| Crystal | Symmetry | Method | Energy of mixing from MnFeAl4 and MnCoAl4 in the P4/mmm structure [meV/atom] | Poisson's ratio (Hill average) | Longitudinal speed of sound in a polycrystal [km/s] | Transverse speed of sound in a polycrystal [km/s] | Elastic Debye temperature [K] |
|---|---|---|---|---|---|---|---|
| Mn2FeCoAl8 | I4/mmm | DFT (PBEsol) | 6.026 | 0.274 | 7.273 | 4.057 | 575.5 |